First-principles data

Task: estimate the LDA on r²SCAN+rVV10 geometries result for a freestanding (101)-oriented ZrO2 thin film 8 cation layers thick, cut from the ferroelectric orthorhombic Pca2_1 phase (polar axis c, with 3 NH3 taken up on each face per 37 Å² cell) (remark: not checked against measurements; includes the effect of the field from its faces' net charge; it may have no barrier to the lower form; only metastable).
Answer: excess energy per surface area (mean of both faces, relative to the crystal and free NH3 at 0 K) 0.287 J/m², energy relative to the bulk monoclinic (P21/c) phase and free NH3 at 0 K 123.1 meV per cation and energy change from the bare film (per NH3 taken up, negative if favorable) -1.339 eV